At the r2SCAN+rVV10 level, RbCaVS4 in P21/m shows a conduction-band effective mass of 1.80 m0.
At the r2SCAN+rVV10 level, SnSrLi$_{2}$Se$_{4}$ in I$\bar{4}$2m, tetragonal shows a conduction-band effective mass of 0.56 m0.
According to r2SCAN+rVV10, HgSeHBr in Cm, monoclinic has a conduction-band effective mass of 0.25 m0.
At the r2SCAN+U level, Ca$_{2}$FeB$_{2}$O$_{6}$ in P$\bar{1}$, triclinic shows a conduction-band effective mass of 15.00 m0.